PET-OMAD-S+D3(BJ) (machine-learned potential) gives Ca2GeSiN4 (I-4) (remark: without LO-TO splitting) a highest zone-center phonon of 844 cm⁻¹.